Calculated properties

r²SCAN gives an O atom (bonded to 1 In and 3 Zn; 2.96 Å from the defect) at interstitial H (charge +1; as a hydroxyl; nearest metals Ga at 2.4 Å, Zn at 2.7 Å, Zn at 2.9 Å, Zn at 2.9 Å and Ga at 3.1 Å) in InGaZnO₄ in a low-density amorphous state at 5.24 g/cm³ (remark: such values missed their lab check; a learned potential made the glass) a C_Q(¹⁷O) of 3.37 MHz and a ηQ of 0.47.